compound  symmetry  case  functional  remark  result
Ca2Ni2GaC  Immm  neutral Ga-on-Ca antisite, 24-atom cell, from the pure elements  DFT-HSE06  doubtful: it includes the strain energy of another functional's geometry  E$_{form}$ 1.81 eV
hexagonal gadolinium oxide (11-20)  -  7.4 Å thick  HISS  -  magnetization M 2.80 μB/atom
HgGeS  -  (11-20) film, about 9 Å thick, with Sn for the outermost Ge  DFT-PBEsol  -  electron affinity χ 4.03 eV
manganese disilicide  -  (001)-oriented film, ≈15 Å thick, Si → Ge substitution at the outermost Si sites  HSEsol  -  magnetization M 0.56 μB/atom